DFT results

Na₂Hg₂CaBi₂ (space group No. 166); vdW-DF-C09; lowest optical phonon at the zone centre (negative if imaginary): 42.17 cm⁻¹